Relaxed structures from a DFT study of Sb on Al's site in InAlP2 (P-4m2)

They can include metastable forms and reference structures, such as a clean host or a free molecule. Learned potentials proposed many of the starting structures, and made any amorphous part.

A periodic cell (Al23In24P48Sb), relaxed in r2SCAN:
96
Lattice="0 8.0328 11.3876 8.0328 -12.0491 0 8.0328 12.0491 0" pbc="T T T"
In 12.049 0.006 0
P 4.12 2.015 1.448
P 7.932 -10.035 1.455
P 8.029 -5.993 1.543
P 8.027 -1.999 1.541
P 12.05 -1.999 1.542
P 8.044 2.012 1.54
P 12.035 2.013 1.542
P 8.029 6.004 1.538
P 12.048 6.005 1.538
P 4.013 6.056 1.545
P 4.008 -2.049 1.552
P 8.033 9.997 1.553
Al 6.019 -6.02 2.838
Al 10.036 -5.83 2.834
Al 6.02 -2.019 2.841
Al 10.037 -1.931 2.834
Al 10.037 2.008 2.844
Al 10.037 5.938 2.833
Al 6.022 6.028 2.838
Al 10.034 9.838 2.849
Al 6.019 10.03 2.843
Al 6.053 2.008 2.852
Al 14.024 2.008 2.854
Sb 2.012 2.012 3.032
P 6.025 -4.021 4.143
P 6.015 -0.008 4.135
P 10.04 0.034 4.149
P 14.063 -0.008 4.137
P 6.017 4.021 4.136
P 10.04 3.976 4.15
P 14.065 4.021 4.135
P 6.025 8.028 4.145
P 10.043 -3.877 4.152
P 10.042 7.881 4.156
P 2.012 4.422 4.275
P 10.036 11.637 4.285
In 8.017 -7.967 5.716
In 8.036 -4.007 5.693
In 4.032 -0.07 5.721
In 8.025 0.001 5.688
In 12.053 0.002 5.691
In 8.027 4.013 5.687
In 12.055 4.015 5.686
In 4.036 4.08 5.721
In 4.016 8.043 5.696
In 8.033 8.017 5.698
In 12.05 8.017 5.696
In 8.01 11.983 5.728
P 8.029 -2.002 7.246
P 3.999 2.005 7.192
P 8.025 2.008 7.234
P 12.052 2.01 7.235
P 8.03 6.01 7.246
P 12.047 6.012 7.245
P 4.013 10.048 7.249
P 8.045 14.062 7.194
P 8.013 -5.988 7.279
P 4.032 6.063 7.281
P 8.007 9.997 7.287
P 12.067 9.996 7.284
Al 10.035 -2.006 8.535
Al 6.003 2.009 8.507
Al 10.037 2.018 8.524
Al 2.004 6.025 8.545
Al 10.037 6.019 8.536
Al 10.037 10.026 8.548
Al 6.039 14.063 8.506
Al 10.037 14.054 8.514
Al 6.037 -2.023 8.56
Al 6.035 6.032 8.553
Al 14.039 6.034 8.553
Al 6.002 10.027 8.562
P 6.017 0.011 9.812
P 10.039 0.011 9.819
P 2.008 4.005 9.822
P 6.018 4.007 9.815
P 10.041 4.016 9.831
P 14.062 4.01 9.817
P 2.004 8.033 9.835
P 10.041 8.021 9.84
P 10.04 12.048 9.818
P 6.03 12.064 9.811
P 6.022 8.022 9.853
P 14.058 8.026 9.854
In 8.029 0.054 11.357
In 4.02 3.993 11.371
In 8.022 4.033 11.368
In 12.058 4.033 11.37
In 4.006 7.977 11.379
In 8.032 8.037 11.386
In 8.029 12.045 11.367
In 12.051 12.045 11.368
In 4.018 12.106 11.355
In 8.028 16.041 11.371
In 8.038 20.027 11.385

A periodic cell (Al11In12P24Sb, charge -2), relaxed in r2SCAN with forces of up to 0.16 eV/Å left:
48
Lattice="-4.0164 -8.0328 -5.6938 4.0164 -8.0328 5.6938 -8.0328 4.0164 5.6938" pbc="T T T"
Al -1.987 -10.038 -2.756
Al -6.242 -6.051 -2.829
P -2.003 -12.055 -1.556
P -2.005 -8.03 -1.635
P -6.064 -4.02 -1.571
P -6.047 -8.025 -1.515
P -2.048 -3.631 -1.345
In -3.938 -8.048 -0.062
In -0.074 -8.046 -0.076
In -3.988 -12.055 0.004
In -8.032 -8.017 0.044
In -8.028 -4.005 0.039
In -4.096 -3.974 0.048
In 0.003 -3.986 0.065
P -0.53 -14.089 1.354
P -4.06 -10.033 1.547
P -0.083 -9.993 1.54
P -3.999 -6.026 1.529
P -0.006 -6.037 1.515
P -7.704 -1.984 1.46
P -8.024 -6.015 1.581
P -3.943 -1.96 1.586
P 0.053 -1.985 1.592
Sb -10.164 -1.349 2.433
Al -2.061 -10.016 2.843
Al 1.909 -9.951 2.805
Al -5.998 -6.017 2.838
Al -1.988 -6.009 2.824
Al -6.056 -10.028 2.859
Al 1.978 -5.989 2.858
Al -5.898 -1.987 2.893
Al -1.949 -1.98 2.857
P -6.026 -8.02 4.123
P -2.023 -8.002 4.123
P 1.942 -7.977 4.097
P -1.994 -4.005 4.136
P -6.065 -12.01 4.202
P -5.996 -4.014 4.153
P -6.037 0.025 4.19
In 3.914 -8.071 5.684
In -7.994 -8.02 5.746
In -4.029 -8.005 5.713
In -0.024 -8.004 5.698
In -3.998 -4.01 5.706
P -4.093 -5.994 7.268
P -0.194 -6.008 7.268
P -4.04 -2.005 7.259
Al -2.13 -5.99 8.595

A periodic cell (Al11In12P24Sb, charge -1, atomic moments summing to 0.3 μB), relaxed in r2SCAN with forces of up to 0.13 eV/Å left:
48
Lattice="-4.0164 -8.0328 -5.6938 4.0164 -8.0328 5.6938 -8.0328 4.0164 5.6938" pbc="T T T"
Al -6.194 -6.03 -2.877
P -2.023 -12.094 -1.607
P -6.016 -8.029 -1.574
P -6.025 -4.031 -1.599
P -1.995 -8.3 -1.463
P -2.009 -3.839 -1.548
In -0.039 -12.048 -0.045
In -8.002 -8.025 -0.001
In -4.024 -8.05 0.001
In -7.992 -4.001 -0.012
In -4.016 -3.988 -0.034
P -0.361 -14.056 1.415
P -7.61 -1.974 1.414
P -0.015 -10.059 1.521
P -7.981 -6.015 1.544
P -3.989 -6.015 1.515
P 0.015 -6.013 1.478
P -3.866 -1.989 1.527
P 0.073 -1.999 1.517
P -4.04 -10.063 1.55
Sb -10.012 -2.116 2.692
Al -2.017 -10.048 2.814
Al 1.962 -9.972 2.818
Al -10 -6.109 2.807
Al -5.98 -6.027 2.843
Al -1.969 -6.009 2.791
Al -5.814 -1.984 2.846
Al -1.9 -1.999 2.821
Al -6.026 -10.052 2.861
P -1.981 -8.013 4.067
P 1.974 -7.995 4.088
P -5.974 -4.007 4.12
P -1.977 -4.012 4.103
P -5.99 0.013 4.141
P -6.035 -12.04 4.172
P -6.008 -8.038 4.152
In -8.026 0.025 5.648
In -3.951 -7.999 5.661
In -0.006 -8.024 5.67
In 3.957 -8.034 5.656
In -7.988 -4.037 5.675
In -3.973 -4.014 5.679
In 0.016 -4.027 5.673
P -4.061 -6.008 7.236
P -0.144 -6.024 7.222
P -4 -2.008 7.233
Al -6.028 -2.013 8.497
Al -2.084 -6.012 8.55

A periodic cell (Al11In12P24Sb, charge +2), relaxed in HSE06:
48
Lattice="-4.0164 -8.0328 -5.6938 4.0164 -8.0328 5.6938 -8.0328 4.0164 5.6938" pbc="T T T"
Al -6.075 -6.03 -2.809
P -6.028 -8.037 -1.55
P -6.014 -4.011 -1.557
P -2.024 -12.047 -1.549
P -2.009 -8.102 -1.469
P -2.009 -3.943 -1.466
In -8.044 -4.083 -0.053
In -4.088 -8.028 0.055
In -4.083 -4.025 0.061
P -0.08 -14.058 1.461
P -8.032 -6.023 1.544
P -7.954 -2.006 1.466
P -0.011 -1.998 1.55
P -4.014 -10.05 1.551
P -0.009 -10.047 1.551
P -4.017 -6.026 1.571
P 0.001 -6.019 1.578
P -4.017 -1.996 1.55
Al -6.027 -10.041 2.83
Al -2.018 -10.03 2.848
Al -10.041 -6.068 2.802
Al -6.032 -6.018 2.848
Sb -10.041 -2.006 2.844
Al -2.01 -6.019 2.867
Al -5.979 -2.009 2.9
Al -2.015 -2.017 2.858
P -6.023 -12.053 4.115
P -6.028 -8.033 4.121
P -1.997 -8.033 4.143
P 1.995 -8.035 4.145
P -2.011 -4.015 4.148
P -6.019 0.007 4.144
P -6.024 -4.02 4.151
In -8.028 -7.964 5.634
In -4.022 -7.961 5.636
In -0.003 -8.029 5.699
In -7.962 -3.995 5.75
In -4.006 -4.005 5.698
In -0.011 -4.012 5.694
In -7.958 -0.013 5.746
In -4.013 -0.01 5.701
P -4.014 -6.023 7.237
P 0.003 -6.022 7.23
P -4.018 -2.008 7.243
Al -6.021 -5.981 8.496
Al -2.003 -6.031 8.525
Al -6.009 -2.007 8.548
In -4.006 -4.084 11.325

A periodic cell (Al11In12P24Sb, charge +1, net moment 1 μB), relaxed in HSE06:
48
Lattice="-4.0164 -8.0328 -5.6938 4.0164 -8.0328 5.6938 -8.0328 4.0164 5.6938" pbc="T T T"
Al -6.085 -6.034 -2.846
Sb -2.018 -6.022 -2.809
P -2.035 -12.074 -1.558
P -6.036 -8.032 -1.557
P -6.022 -4.025 -1.573
P -2.018 -8.23 -1.435
P -2.019 -3.813 -1.431
In -8.044 -4.072 -0.059
In -4.079 -8.05 0.042
In -4.078 -3.995 0.045
P -0.134 -14.061 1.428
P -7.919 -2.006 1.425
P -8.043 -6.028 1.534
P -4.024 -6.022 1.543
P -0.01 -6.021 1.543
P -4.039 -10.061 1.559
P -0.012 -10.057 1.552
P -4.018 -1.984 1.56
P -0.003 -1.987 1.561
Al -6.05 -10.048 2.832
Al -2.026 -10.04 2.838
Al -10.044 -6.097 2.82
Al -6.037 -6.019 2.831
Al -2.013 -6.018 2.838
Al -5.997 -2 2.869
Al -2.011 -2.01 2.851
P -6.044 -12.056 4.121
P -6.039 -8.032 4.115
P -2.005 -8.028 4.117
P 1.979 -8.006 4.132
P -6.038 -4.016 4.133
P -2.02 -4.017 4.133
P -6.043 0.009 4.138
In -8.046 -7.983 5.637
In -4.022 -7.975 5.631
In -0.017 -8.031 5.687
In -7.991 -4.024 5.734
In -4.022 -4.007 5.678
In -0.021 -4.017 5.687
In -7.994 0.017 5.738
In -4.028 -0.005 5.682
P -4.039 -6.017 7.224
P -0.035 -6.026 7.227
P -4.032 -2.007 7.226
Al -6.039 -5.952 8.511
Al -2.035 -6.029 8.519
Al -6.029 -2.006 8.53
In -4.035 -4.07 11.332

A periodic cell (Al11In12P24Sb), relaxed in HSE06:
48
Lattice="-4.0164 -8.0328 -5.6938 4.0164 -8.0328 5.6938 -8.0328 4.0164 5.6938" pbc="T T T"
Al -6.247 -6.046 -2.854
P -2.063 -12.034 -1.599
P -6.041 -4.039 -1.591
P -2.02 -8.081 -1.493
P -6.05 -8.033 -1.542
P -2.032 -3.96 -1.494
In -0.084 -12.057 -0.045
In -8.026 -8.027 0.044
In -4.062 -8.018 0.021
In -7.99 -4.014 0.002
In -4.074 -4.02 0.015
P -0.445 -14.074 1.398
P -7.615 -1.996 1.449
P -0.051 -10.063 1.51
P -4.052 -10.045 1.548
P -0.012 -6.016 1.532
P -3.875 -1.999 1.531
P 0.04 -1.986 1.526
P -7.999 -6.008 1.576
P -4.023 -6.019 1.562
Sb -10.058 -2.004 2.612
Al -2.042 -10.048 2.828
Al 1.931 -10.042 2.81
Al -10.029 -6.02 2.817
Al -2.003 -6.01 2.837
Al 1.987 -6.023 2.834
Al -6.035 -10.046 2.879
Al -6.006 -6.035 2.893
Al -5.81 -1.997 2.877
Al -1.927 -2.003 2.851
P -2.001 -8.024 4.095
P 1.939 -8.045 4.089
P -2.011 -4.012 4.142
P -6.044 -12.036 4.2
P -6.029 -8.051 4.196
P -5.989 -4.01 4.161
P -6 0.005 4.171
In 3.921 -8.046 5.643
In -3.958 -8.019 5.684
In -0.028 -8.029 5.691
In -8.002 -4.005 5.696
In -3.999 -4.021 5.724
In -0.016 -4.023 5.698
In -8.01 0 5.697
P -0.183 -6.026 7.23
P -4.08 -6.033 7.259
P -4.02 -2.01 7.268
Al -2.105 -6.015 8.582

A periodic cell (Al11In12P24Sb, charge -1, net moment 1 μB), relaxed in HSE06:
48
Lattice="-4.0164 -8.0328 -5.6938 4.0164 -8.0328 5.6938 -8.0328 4.0164 5.6938" pbc="T T T"
Al -6.111 -6.018 -2.867
Sb -2.544 -6.018 -2.483
P -2.032 -12.12 -1.596
P -5.992 -8.032 -1.575
P -6.035 -4.02 -1.555
P -1.96 -8.419 -1.433
P -1.986 -3.643 -1.435
In -3.993 -8.064 -0.004
In -8.011 -3.951 0.048
In -4.022 -3.971 -0.003
P -0.293 -14.043 1.325
P -7.988 -6.034 1.507
P -3.99 -6.02 1.509
P -0.001 -6.033 1.477
P -4.043 -10.064 1.563
P -0.002 -10.075 1.56
P -8.06 -2.003 1.627
P -4.004 -1.979 1.567
P 0.043 -1.974 1.56
Al -2.026 -10.048 2.846
Al -9.989 -6.157 2.8
Al -5.99 -6.033 2.826
Al -1.99 -6.03 2.81
Al -6.03 -1.985 2.81
Al -1.981 -2 2.819
Al -6.039 -10.06 2.855
P -5.983 -8.038 4.138
P -2.021 -8.026 4.123
P 1.967 -7.964 4.113
P -5.997 -4.012 4.109
P -1.979 -4.017 4.104
P -6.024 0.009 4.14
P -6.009 -12.051 4.164
In -8.042 -7.975 5.603
In -3.986 -4.018 5.648
In -3.993 -8.092 5.741
In -0.02 -8.032 5.687
In -7.979 -4.076 5.688
In 0.008 -4.02 5.685
In -3.988 -0.001 5.651
In -8.007 0.05 5.703
P -4.034 -6.011 7.204
P -0.088 -6.023 7.234
P -4.003 -2.012 7.201
Al -2.062 -6.014 8.541
Al -6.028 -5.892 8.5
Al -6.027 -2.015 8.485
In -4.045 -4.06 11.318

A periodic cell (Al11In12P24Sb, charge -2), relaxed in HSE06:
48
Lattice="-4.0164 -8.0328 -5.6938 4.0164 -8.0328 5.6938 -8.0328 4.0164 5.6938" pbc="T T T"
Al -6.137 -6.025 -2.844
Sb -2.736 -6.044 -2.557
P -2.041 -12.093 -1.616
P -6.014 -8.048 -1.567
P -6.062 -4.009 -1.566
P -1.982 -3.726 -1.451
P -1.948 -8.379 -1.414
In -3.994 -12.057 0.012
In -8.009 -8.035 -0.02
In -3.994 -7.999 -0.036
In -4.025 -4.032 -0.049
In -7.986 -3.904 0.084
P -0.494 -14.04 1.222
P -4.053 -10.037 1.541
P -7.968 -6.02 1.52
P -3.99 -6.015 1.546
P 0.009 -6.03 1.483
P -3.929 -2.008 1.526
P 0.068 -1.967 1.549
P -0.013 -10.083 1.552
P -7.954 -1.988 1.665
Al -2.046 -10.044 2.833
Al -9.975 -6.11 2.804
Al -1.977 -6.022 2.819
Al -5.934 -1.973 2.775
Al -1.953 -2.002 2.809
Al -6.022 -10.063 2.872
Al -5.981 -6.03 2.86
P -2.01 -8.024 4.114
P 1.948 -7.997 4.089
P -5.968 -3.993 4.118
P -1.961 -4.012 4.113
P -6.007 0.007 4.149
P -5.999 -12.046 4.194
P -5.956 -8.046 4.166
In -8.051 -7.974 5.587
In -0.016 -8.03 5.699
In -7.96 -4.067 5.684
In -3.967 -4.021 5.663
In -8.004 0.042 5.691
In -3.944 -8.115 5.771
P -4.052 -6.014 7.215
P -3.995 -2.015 7.224
P -0.129 -6.025 7.256
Al -6.047 -5.948 8.505
Al -6.025 -2.018 8.499
Al -2.089 -6.01 8.561
In -4.068 -4.058 11.301

A periodic cell (Al11In12P24Sb, charge +2), relaxed in DD-RSH-CAM:
48
Lattice="-4.0164 -8.0328 -5.6938 4.0164 -8.0328 5.6938 -8.0328 4.0164 5.6938" pbc="T T T"
Al -6.074 -6.03 -2.807
P -2.025 -12.047 -1.555
P -6.028 -8.037 -1.557
P -6.013 -4.01 -1.563
P -2.009 -8.103 -1.472
P -2.008 -3.941 -1.469
In -8.044 -4.084 -0.054
In -4.089 -8.028 0.055
In -4.083 -4.026 0.062
P -0.083 -14.058 1.464
P -8.033 -6.023 1.55
P -7.952 -2.006 1.469
P -4.014 -10.05 1.556
P -0.01 -10.047 1.557
P -4.017 -6.026 1.578
P 0.001 -6.019 1.586
P -4.017 -1.996 1.556
P -0.012 -1.997 1.556
Al -6.027 -10.041 2.83
Al -2.019 -10.03 2.849
Al -10.042 -6.067 2.802
Al -6.032 -6.018 2.848
Sb -10.042 -2.006 2.842
Al -2.01 -6.019 2.868
Al -5.98 -2.009 2.901
Al -2.016 -2.017 2.859
P -6.022 -12.052 4.108
P -6.028 -8.033 4.114
P -1.996 -8.034 4.137
P 1.994 -8.036 4.138
P -6.024 -4.02 4.145
P -2.011 -4.015 4.142
P -6.018 0.007 4.138
In -8.028 -7.963 5.633
In -4.023 -7.96 5.636
In -0.002 -8.029 5.699
In -4.006 -4.005 5.698
In -0.012 -4.013 5.693
In -7.956 -0.013 5.747
In -4.013 -0.01 5.701
In -7.961 -3.995 5.751
P -4.014 -6.023 7.243
P 0.003 -6.022 7.236
P -4.019 -2.008 7.249
Al -6.021 -5.982 8.496
Al -2.002 -6.031 8.525
Al -6.009 -2.007 8.549
In -4.006 -4.085 11.323

A periodic cell (Al11In12P24Sb, charge +1, net moment 1 μB), relaxed in DD-RSH-CAM:
48
Lattice="-4.0164 -8.0328 -5.6938 4.0164 -8.0328 5.6938 -8.0328 4.0164 5.6938" pbc="T T T"
Al -6.083 -6.034 -2.846
Sb -2.018 -6.022 -2.803
P -2.036 -12.076 -1.563
P -6.035 -8.032 -1.563
P -6.021 -4.025 -1.58
P -2.019 -8.234 -1.442
P -2.019 -3.809 -1.438
In -8.044 -4.072 -0.06
In -4.079 -8.05 0.042
In -4.078 -3.995 0.044
P -0.132 -14.061 1.434
P -7.921 -2.006 1.43
P -8.043 -6.028 1.539
P -4.024 -6.022 1.549
P -0.01 -6.021 1.549
P -4.039 -10.061 1.564
P -0.012 -10.058 1.558
P -4.019 -1.984 1.566
P -0.004 -1.987 1.568
Al -6.05 -10.048 2.832
Al -2.027 -10.04 2.839
Al -10.044 -6.1 2.82
Al -6.036 -6.019 2.831
Al -2.013 -6.018 2.838
Al -5.999 -2 2.87
Al -2.011 -2.01 2.851
P -6.044 -12.056 4.114
P -6.039 -8.032 4.108
P -2.004 -8.028 4.112
P 1.979 -8.004 4.127
P -6.039 -4.016 4.127
P -2.02 -4.017 4.127
P -6.043 0.009 4.132
In -8.046 -7.983 5.637
In -4.023 -7.974 5.631
In -0.017 -8.031 5.688
In -7.991 -4.024 5.734
In -4.023 -4.008 5.678
In -0.021 -4.017 5.687
In -7.993 0.018 5.739
In -4.028 -0.005 5.682
P -4.039 -6.017 7.231
P -0.034 -6.026 7.233
P -4.032 -2.007 7.231
Al -2.035 -6.029 8.52
Al -6.039 -5.948 8.511
Al -6.029 -2.006 8.53
In -4.034 -4.071 11.331

A periodic cell (Al11In12P24Sb), relaxed in DD-RSH-CAM:
48
Lattice="-4.0164 -8.0328 -5.6938 4.0164 -8.0328 5.6938 -8.0328 4.0164 5.6938" pbc="T T T"
Al -6.255 -6.047 -2.852
P -2.062 -12.032 -1.606
P -6.042 -4.039 -1.598
P -2.02 -8.076 -1.501
P -6.05 -8.033 -1.548
P -2.034 -3.965 -1.501
In -0.084 -12.058 -0.045
In -8.026 -8.026 0.044
In -4.062 -8.017 0.021
In -7.99 -4.013 0.003
In -4.076 -4.021 0.016
P -0.45 -14.075 1.407
P -0.053 -10.064 1.515
P -0.012 -6.016 1.538
P -7.61 -1.996 1.459
P -3.869 -1.999 1.535
P 0.043 -1.986 1.532
P -4.053 -10.046 1.553
P -7.997 -6.007 1.582
P -4.023 -6.019 1.569
Sb -10.058 -2.004 2.599
Al -2.043 -10.048 2.828
Al 1.928 -10.044 2.811
Al -10.027 -6.018 2.817
Al -2.002 -6.009 2.838
Al 1.988 -6.023 2.835
Al -6.035 -10.047 2.88
Al -6.005 -6.035 2.895
Al -5.802 -1.996 2.879
Al -1.922 -2.003 2.852
P -2.001 -8.024 4.089
P 1.938 -8.046 4.082
P -2.01 -4.011 4.137
P -6.043 -12.036 4.195
P -6.028 -8.051 4.192
P -5.988 -4.01 4.155
P -6 0.005 4.166
In 3.921 -8.046 5.643
In -3.956 -8.019 5.685
In -0.028 -8.029 5.691
In -8.002 -4.005 5.696
In -3.999 -4.022 5.724
In -0.015 -4.024 5.698
In -8.011 -0.001 5.696
P -0.189 -6.027 7.235
P -4.083 -6.034 7.265
P -4.02 -2.01 7.274
Al -2.109 -6.014 8.584

A periodic cell (Al11In12P24Sb, charge -1, net moment 1 μB), relaxed in DD-RSH-CAM:
48
Lattice="-4.0164 -8.0328 -5.6938 4.0164 -8.0328 5.6938 -8.0328 4.0164 5.6938" pbc="T T T"
Al -6.112 -6.018 -2.865
Sb -2.546 -6.019 -2.478
P -2.03 -12.122 -1.6
P -5.991 -8.032 -1.582
P -6.037 -4.019 -1.56
P -1.959 -8.419 -1.444
P -1.985 -3.643 -1.447
In -3.992 -8.059 -0.007
In -4.022 -3.974 -0.005
In -8.012 -3.947 0.052
P -0.293 -14.043 1.331
P -7.986 -6.034 1.511
P -3.99 -6.019 1.517
P -0.002 -6.033 1.482
P -4.044 -10.061 1.565
P -0.003 -10.075 1.567
P -8.073 -2.003 1.645
P -4.006 -1.983 1.57
P 0.044 -1.975 1.568
Al -2.028 -10.048 2.847
Al -9.987 -6.162 2.798
Al -5.99 -6.033 2.827
Al -1.989 -6.03 2.812
Al -6.033 -1.984 2.808
Al -1.982 -2 2.818
Al -6.038 -10.06 2.854
P -5.979 -8.039 4.132
P -2.022 -8.027 4.119
P 1.968 -7.962 4.109
P -5.997 -4.01 4.101
P -1.978 -4.016 4.098
P -6.024 0.009 4.133
P -6.006 -12.05 4.159
In -8.039 -7.973 5.602
In -3.985 -4.017 5.646
In -3.987 -0.002 5.649
In -3.993 -8.095 5.745
In -0.02 -8.033 5.687
In -7.977 -4.076 5.687
In 0.009 -4.019 5.685
In -8.006 0.051 5.702
P -4.034 -6.011 7.208
P -0.088 -6.023 7.24
P -4.004 -2.012 7.206
Al -2.063 -6.014 8.542
Al -6.027 -5.887 8.497
Al -6.028 -2.016 8.484
In -4.043 -4.063 11.318

A periodic cell (Al11In12P24Sb, charge -2), relaxed in DD-RSH-CAM:
48
Lattice="-4.0164 -8.0328 -5.6938 4.0164 -8.0328 5.6938 -8.0328 4.0164 5.6938" pbc="T T T"
Al -6.142 -6.025 -2.841
Sb -2.725 -6.044 -2.565
P -2.039 -12.095 -1.621
P -6.013 -8.049 -1.573
P -6.065 -4.008 -1.571
P -1.981 -3.727 -1.461
P -1.947 -8.379 -1.422
In -4.025 -4.034 -0.051
In -3.992 -12.057 0.012
In -8.009 -8.036 -0.021
In -3.994 -7.996 -0.037
In -7.986 -3.901 0.088
P -0.497 -14.039 1.228
P -4.054 -10.034 1.543
P -7.965 -6.02 1.524
P 0.007 -6.031 1.488
P -3.93 -2.012 1.529
P -0.015 -10.083 1.559
P -3.989 -6.014 1.553
P 0.069 -1.967 1.557
P -7.968 -1.988 1.684
Al -2.049 -10.043 2.833
Al -9.972 -6.113 2.802
Al -1.977 -6.022 2.821
Al -5.936 -1.972 2.773
Al -1.954 -2.004 2.808
Al -6.021 -10.063 2.872
Al -5.981 -6.03 2.862
P -2.012 -8.024 4.11
P 1.948 -7.995 4.085
P -5.967 -3.991 4.11
P -1.959 -4.011 4.107
P -6.008 0.007 4.143
P -5.997 -12.046 4.19
P -5.951 -8.047 4.162
In -8.048 -7.97 5.586
In -0.017 -8.031 5.699
In -7.958 -4.067 5.684
In -3.967 -4.02 5.661
In -8.003 0.042 5.691
In -3.943 -8.118 5.775
P -4.053 -6.014 7.219
P -3.995 -2.016 7.23
P -0.132 -6.026 7.261
Al -6.048 -5.944 8.504
Al -6.025 -2.018 8.498
Al -2.091 -6.01 8.562
In -4.067 -4.061 11.302

A periodic cell (Al11In12P24Sb, charge -1, atomic moments summing to 0.4 μB), relaxed in r2SCAN:
48
Lattice="-4.0164 -8.0328 -5.6938 4.0164 -8.0328 5.6938 -8.0328 4.0164 5.6938" pbc="T T T"
Al -1.978 -10.004 -2.786
Al -6.205 -6.064 -2.837
P -2.046 -12.035 -1.582
P -1.986 -8.003 -1.598
P -6.025 -4.046 -1.581
P -6.036 -8.036 -1.504
P -2.031 -3.722 -1.334
In -0.055 -12.064 -0.011
In -4.013 -12.049 0.019
In -3.954 -8.033 -0.034
In -0.03 -8.04 -0.034
In -7.984 -4.067 0.017
In -0.06 -0.041 -0.017
In -8.027 -8.047 0.052
In -4.091 -3.997 0.081
In 0.04 -3.996 0.072
P -0.404 -14.099 1.416
P -7.607 -2.048 1.436
P -0.041 -10.052 1.53
P 0.003 -6.035 1.539
P -4.039 -10.031 1.555
P -8.002 -6.045 1.602
P -3.999 -6.044 1.565
P -3.897 -1.968 1.593
P 0.065 -1.982 1.598
Sb -10.053 -1.494 2.489
Al -2.027 -10.048 2.839
Al 1.94 -9.982 2.839
Al -1.982 -6.015 2.846
Al -6.024 -10.055 2.877
Al -5.99 -6.048 2.883
Al 1.996 -6.003 2.852
Al -5.847 -2.019 2.912
Al -1.926 -1.992 2.88
P -1.994 -8.027 4.109
P 1.967 -7.994 4.11
P -6.026 -12.045 4.201
P -6.026 -8.059 4.178
P -5.983 -4.04 4.18
P -1.998 -4.016 4.152
P -6.015 0.001 4.184
In -3.976 -8.055 5.7
In -0.01 -8.022 5.701
In -3.99 -4.053 5.735
P -4.07 -6.063 7.282
P -0.154 -6.027 7.256
P -4.013 -2.031 7.273
Al -2.089 -6.021 8.59
